Calculated properties

PBEsol run on GaLa₃ (space group P4/mmm, no. 123) finished: lowest optical phonon at the zone centre (negative if imaginary) = 50.28 cm⁻¹
PBEsol run on AlGaInP₃ (space group P3m1, no. 156) finished: lowest optical phonon at the zone centre (negative if imaginary) = 59.16 cm⁻¹